Calculated properties

Rh5Si3 [Pbam], H(i) defect / DFT (r2SCAN) / H–host binding energy for a single guest atom: -0.60 eV / relaxation volume of one H interstitial: 5.5 Å3 / ΔM_tot of the cell on adding one H atom: 0.00 μB